Computed values

crystal, system, method, remark, "trap energy E_T − E_V for the 0/-1 transition, with respect to the a-InGaZnO4 valence band [eV]", "E_c − E(0/-1), amorphous InGaZnO4 [eV]", "trap energy E_T − E_V for the 0/-1 transition, with respect to the a-SiO2 valence band [eV]", "E_c − E(0/-1), amorphous SiO2 [eV]"
interstitial O near the interface of amorphous SiO2 on amorphous InGaZnO4, "2.9 Å into the amorphous InGaZnO4 from interface 2, bonded to 2 O + 1 Zn at charge +2, bonded to 1 In + 1 Si + 2 Zn at charge -2", hybrid DFT (HSE06), one site in one model; a metastable level; the glass itself may hold the carrier; its depth differs with its charge; this method missed its lab check, 2.26, 0.36, 3.43, 4.04